HISS gives a thin film exposing the (0001) face of Au<sub>3</sub>Sb<sub>2</sub> (thickness of about 8 Å, with substitution of the outermost Au by Cu) a workfunction of 3.89 eV.
HSE06 predicts that a (10-10) film of Mg2Ir3Sb (about 8 Å thick (on the ordered crystal's own axes), with Cd for the outermost Mg) has a workfunction of 4.57 eV.
PBEsol predicts that the (110) surface of Ir3PtGa4 [P4/mmm] (8.2 Å film) has a workfunction of 5.05 eV.
PBEsol+SOC predicts that the (110) MnCo<sub>3</sub>Al<sub>4</sub> surface [P4/mmm] (slab thickness = 4.0 Å) has a workfunction of 4.72 eV.
PBEsol gives a (100) film of Ti6RuFe (about 11 Å thick ({110} on the underlying tetragonal axes), with Mn for the outermost Fe) a workfunction of 4.29 eV.
HSE06 predicts that the (101) Mg<sub>3</sub>Au<sub>2</sub>In surface [P4/mmm] (slab thickness = 12.5 Å) has a workfunction of 3.92 eV.
PBEsol gives the (001) KAu<sub>3</sub>Sn<sub>3</sub> surface [Pmmn] (slab thickness = 9.3 Å) a workfunction of 4.36 eV.
PBEsol predicts that a neutral Va<sub>V</sub> center in a sheet of VCdI<sub>4</sub> (36-atom host supercell) has a workfunction of 5.11 eV.